Computed values

C on Si's site with added F near the interface of nitrided SiO2 on the polar faces of 4H-SiC, interface 1 of nitrided SiO2 on Si-face 4H-SiC (0001), 0.7 Å into the 4H-SiC
functional: HSE06
remark: one site in one model
net spin magnetic moment in charge state -1: 0.00 μ_B